First-principles data

interstitial O near the Al2SiO5/GaN(0001) interface, GaN(000-1) N-face/amorphous Al2SiO5, interface 2, 4.6 Å into the Al2SiO5, bonds to 2 Al + 1 O (q = 0), to 2 Al (q = -2) / r2SCAN (remark: one site in one model; a metastable level in HSE06; its depth differs with its charge; the same calculation in HSE06 missed its lab check) / transition level above valence band of GaN (0/-1) 0.69 eV
N_O near the SiO2/GaN polar-face interfaces, interface 2, GaN (000-1) (N face)/amorphous SiO2, d = 6.0 Å into the SiO2, site bonded to 2 Si atoms / HSE06 (remark: one site in one model; a metastable level; this method missed its lab check) / transition level above valence band of GaN (+1/0) 0.44 eV / transition level below conduction band of GaN (+1/0) 2.77 eV / transition level above valence band of amorphous SiO2 (+1/0) 1.47 eV / transition level below conduction band of amorphous SiO2 (+1/0) 6.01 eV
Si DB (N_3 back-bonds) with added H near the Si3N4/GaN(1-100) interface, 4.5 Å deep in a-Si3N4, measured from interface 1 / HSE06 (remark: one site in one model; the glass itself may hold the carrier; a lower structure may be missing; this method missed its lab check) / transition level above valence band of GaN (+1/0) 0.93 eV
substitutional C on the Ga site near the interface of Al2O3 on GaN(0001), 1.3 Å deep in GaN, interface 1, Ga-face (0001) GaN/Al2O3 / r2SCAN (remark: one site in one model; one charge is only metastable; the same calculation in HSE06 missed its lab check) / transition level above valence band of GaN (0/-1) 2.99 eV